DFT results

H2O2 adsorbed on the clean TiN(100) surface, non-dissociative adsorption, θ = 0.86 nm⁻² by rev-vdW-DF2 (remark: the same calculation in r2SCAN+rVV10 missed its lab check; at best metastable, as a reacted form is lower in r2SCAN+rVV10) -> adsorption energy (negative if bound) -0.84 eV
a single W adatom on W(100) by r2SCAN+rVV10 (remark: this method missed its lab check on metal adatoms; probably depends on the cell's size; the program warned about an electronic state; the slab's magnetism may be an artefact) -> adsorption energy from the free atom (negative if bound) -7.750 eV
gaseous As(OEt)2, name: diethoxoarsenic by B2GP-PLYP-D3(BJ)//ωB97X-D3(BJ) (remark: not checked against measurements) -> vertical ionization energy 7.55 eV, adiabatic ionization energy 6.67 eV, vertical electron affinity 0.56 eV, adiabatic electron affinity 0.91 eV, anion vertical detachment energy 1.15 eV
bixbyite In2O3, native O interstitial (O_i), charge -1, spin 1/2, about C1 symmetry, nucleus: O with 4 In at 2.10 to 2.42 Å and 1 O at 2.23 Å, 2.23 Å from the atom with the most spin by DD-PBE0 on HSE06 geometries (remark: this charge is never the stable one) -> isotropic ¹⁷O hyperfine coupling a -71.2 MHz, axial ¹⁷O hyperfine coupling b (A∥ = a + 2b) -43.5 MHz, quadrupole coupling eQVzz/h of ¹⁷O -3.58 MHz, net spin on the atom (in its Voronoi cell) 0.260 electrons
α-cristobalite SiO2(101) with 4.9 single silanols per nm², etch step (*O)3SiH + HCl(g) → (*O)2SiHCl + *OH (HCl breaking the Si-O back bond), 1.63 nm² cell by r2SCAN+rVV10 (remark: not checked against measurements) -> adsorption energy before reaction (negative if bound) -0.49 eV, reaction energy (from the separated reactants to the product) 0.61 eV, reaction energy (from the separated reactants to the product, at the best site found) 0.02 eV
amorphous Si3N4 with 4.3×10¹⁴ cm⁻² NH2 and 4.3×10¹⁴ cm⁻² NH, reaction Ru(C6H6)(chd) → Ru(C6H6)* + chd (Ru(C6H6)(chd) = (benzene)(1,3-cyclohexadiene)ruthenium) at a full inhibitor layer of acetylacetone (enol) (bound by Hacac + NH2* → C5H7O2* + NH3; 3.4 per nm²), surface cell area 1.16 nm² by optB88-vdW//r2SCAN+rVV10 (remark: not checked against measurements; a structure isn't fully relaxed; from a constrained structure, not a true saddle; its edge-sharing tetrahedra may be unusually reactive; one patch of a glass that a learned potential made; other bonds change too; the slab has a lower form) -> transition-state energy (relative to the separated reactants) 6.50 eV, activation barrier (from the adsorbed state) 7.26 eV, shift of the transition-state energy by the inhibitor (inhibited less uninhibited surface, each at its best site) 5.05 eV
Cl loss from MoO2Cl2* to give MoO2Cl* and Cl* on the Si-terminated (112) facet of tetragonal-phase MoSi2 already covered by 8.1 Cl adatoms per nm², supercell area of 1.24 nm² by r2SCAN+rVV10//rev-vdW-DF2 (remark: the same calculation in rev-vdW-DF2 missed its lab check on clean surfaces' barriers; the surface itself rearranges; the layer rearranges into a higher form than its reference, and a lower one may exist; it may split as it lands; the layer has a lower arrangement that the search missed; may include a further rebuilding of the surface; no saddle was found on the path) -> energy of the proposed path's top above the adsorbed reactant 0.60 eV
bare Mo(110) slab, reaction Mo(NMe2)4 → Mo(NMe2)3* + NMe2* (Mo(NMe2)4 = tetrakis(dimethylamido)molybdenum) at a full inhibitor layer of butanethiol (bound by BuSH → C4H9S* + ½ H2; 5.9 per nm²), less one molecule per cell,, surface cell area 1.54 nm² by rev-vdW-DF2//r2SCAN+rVV10 (remark: not checked against measurements; from a constrained structure, not a true saddle; its electronic state is in doubt) -> activation barrier (from the adsorbed state) 6.38 eV
LiZnGe (#187), cell and coordinates from the r²SCAN meta-GGA by hybrid DFT (HSE06) -> ballistic conductance per area (across the (0001) plane) 0.201 ×10¹⁵ S/m², ballistic conductance per area (across the (10-10) plane) 0.344 ×10¹⁵ S/m², ballistic conductance per area (across the (11-20) plane) 0.337 ×10¹⁵ S/m², ballistic conductance per area (across the (10-11) plane) 0.326 ×10¹⁵ S/m²
one Pt atom on a free-standing trigonal-prismatic (1H) MoSe2 monolayer lacking one Se atom in the upper face and the Se atom directly beneath it, TS for passing through the sheet by r2SCAN+rVV10 (remark: the spin state depends on the k-mesh; the top is a crossing of two electronic states) -> Hirshfeld moment of Pt 0.00 μB, net spin moment 0 μB
O-vacancy defect near the interface of an amorphous Al2O3 film on amorphous InGaZn4O7, 1.4 Å into the amorphous InGaZn4O7 from interface 2, total charge +2, reaction: H in the O vacancy + H on a nearby anion → the vacancy + H2 by r2SCAN + harmonic transition-state theory (remark: one path at one site in one model; only H's modes are counted; no tunnelling; not checked against measurements) -> kinetic isotope effect on the forward rate, hydrogen over deuterium (at 125 °C) 4.0, kinetic isotope effect on the forward rate, hydrogen over deuterium (at 400 °C) 2.4, kinetic isotope effect on the reverse rate, hydrogen over deuterium (at 125 °C) 2.5, kinetic isotope effect on the reverse rate, hydrogen over deuterium (at 400 °C) 2.2
amorphous In-Ga-Zn-O (In:Ga:Zn = 2:2:1), O atom (bonded to 3 In at 2.07 to 2.11 Å), non-defective cell, melt-quench realization 8 by DFT (r2SCAN) (remark: such values missed their lab check; a learned potential made the glass) -> quadrupole coupling C_Q of ¹⁷O 3.59 MHz, field-gradient asymmetry η 0.59
bare Cu(111) slab, reaction SiMe3(OMe) → SiMe3* + OMe* (SiMe3(OMe) = methoxytrimethylsilane), surface cell area 0.88 nm² by rev-vdW-DF2//r2SCAN+rVV10 (remark: r2SCAN+rVV10 missed its lab check on barriers) -> activation barrier (from the adsorbed state) 1.42 eV, transition-state energy (relative to the separated reactants) 0.96 eV
AlH2Br adsorbed on Al-terminated γ-TiAl(110) by r2SCAN+rVV10//rev-vdW-DF2 (remark: the same calculation in rev-vdW-DF2 missed its lab check on binding energies; a bond is so stretched that an adsorbate may be little more than its pieces; the slab's lower magnetic state isn't used) -> harmonic free energy of adsorption at 10 Pa (200 °C) -1.09 eV, harmonic free energy of adsorption at 10 Pa (300 °C) -0.82 eV, harmonic free energy of adsorption at 10 Pa (400 °C) -0.56 eV
splitting of RuCl(CO)* into RuCl* and CO* on the aluminum-terminated (100) face of RuAl already carrying 5.6 adsorbed carbon atoms per square nanometer, supercell area of 1.07 nm² by r2SCAN+rVV10//rev-vdW-DF2 (remark: the same calculation in rev-vdW-DF2 missed its lab check on clean surfaces' barriers; the barrier may be too high, as the path starts above the reactants' lowest state; the surface itself rearranges; the layer rearranges into a higher form than its reference, and a lower one may exist; the barrier may be too low, as DFT didn't follow the whole path) -> energy of the transition state less that on the clean surface, both relative to the gas -0.49 eV
gas-phase dissociative electron attachment e⁻ + Cr(acac)3 → Cr(acac)2⁻ + acac, acac: acetylacetonato by B2GP-PLYP-D3(BJ)//ωB97X-D3(BJ) (remark: not checked against measurements) -> thermochemical threshold energy at 0 K 3.38 eV
gas-phase reaction BMe(OH)2 → BMe(OH) + OH by ωB97M(2)//PBE0-D3(BJ) (remark: not checked against measurements) -> bond dissociation enthalpy at 298 K 618.5 kJ/mol
Sn in place of one Mo atom 2.4 Å below the Si-terminated Mo3Si(110) surface by r2SCAN+rVV10 on rescaled rev-vdW-DF2 geometries (remark: the same calculation in rev-vdW-DF2 missed its lab check on pure metals; metastable, as a structure with a displaced host atom lies lower) -> substitution energy (Sn taken from solid α-Sn, Mo returned to solid Mo) 2.92 eV, segregation energy (from the like site 4.1 Å deep, negative if this site is favored) -0.03 eV
hydroxylated m-HfO2(-111) (2.3 terminal OH and 2.3 μ-OH per nm²), band of the antisymmetric Hf-O stretch of O bonded to three Hf (mixed with the bend of OH bonded to two Hf; skeletal bend at Hf bonded to seven O; one mode per cell) at the reacting site after the step O-HfCl3* + H2O → O-HfCl2(OH)* + HCl (earlier: HfCl4 binds at O-H and loses Cl as HCl), 1.3 nm² surface cell by r2SCAN+rVV10 (remark: not checked against measurements; the product may have lower forms) -> infrared intensity (per cell, field normal to the surface) 79 km/mol
a-InGaO (In:Ga = 1:2), O atom (bonded to 1 In and 2 Ga; 2.42 Å from the defect) at an O vacancy (charge 0; the missing O was bonded to 4 Ga; nearest metals Ga at 1.8 Å, Ga at 2.1 Å, Ga at 2.3 Å, Ga at 2.3 Å and Ga at 3.2 Å) by HSE06 on r2SCAN geometries (remark: such values missed their lab check; a learned potential made the glass) -> quadrupole coupling C_Q of ¹⁷O 3.99 MHz
free-standing (-101) slab of monoclinic (P21/c) ZrO2 with 3 cation layers, bare surfaces by LDA on r2SCAN+rVV10 geometries (remark: not checked against measurements; the film left that phase as it relaxed, and what it became depends on the search) -> excess energy per surface area (mean of both faces, relative to the crystal) 1.388 J/m², energy relative to the bulk monoclinic (P21/c) phase 1021.8 meV per cation, magnitude of the difference between its faces' vacuum levels 0.00 eV
CaZnSn (#186), cell and coordinates from the r²SCAN meta-GGA by HSE06 + Boltzmann transport with a constant relaxation time (remark: the same calculation in r2SCAN missed its lab check on Hall coefficients for a constant mean free path; the mean Hall coefficient's sign depends on the scattering that is assumed) -> ordinary weak-field Hall coefficient at 295 K (negative if electron-like) (field along a) 79.3 ×10⁻¹⁰ m³/C, ordinary weak-field Hall coefficient at 295 K (negative if electron-like) (field along c) 42.8 ×10⁻¹⁰ m³/C, ordinary weak-field Hall coefficient at 295 K (negative if electron-like) (averaged over directions) 67.1 ×10⁻¹⁰ m³/C
ScPd (#221), cell and coordinates from the r²SCAN meta-GGA by r2SCAN + Boltzmann transport with a constant mean free path (remark: this method missed its lab check) -> apparent carrier density from the size of the mean Hall coefficient at 295 K 13.4 ×10²² cm⁻³, Hall mobility at 295 K per nm of mean free path 0.593 cm²/(V s)
BN (#216), Mg at an interstitial site (Mg_i), defect charge +2, carrier-phonon scattering not included by PBEsol (partly with r2SCAN force constants) + T-matrix and Boltzmann transport (remark: the same calculation in r2SCAN missed its lab check on dopants that give free carriers; the defect's scattering is probably a little low; from a small supercell, whose images affect the defect strongly) -> lattice thermal conductivity at 300 K (1e17 defects/cm³) 865 W/(m K), lattice thermal conductivity at 300 K (1e18 defects/cm³) 830 W/(m K), lattice thermal conductivity at 300 K (1e19 defects/cm³) 642 W/(m K), lattice thermal conductivity at 300 K (1e20 defects/cm³) 304 W/(m K), lattice thermal conductivity at 300 K (1e21 defects/cm³) 111 W/(m K)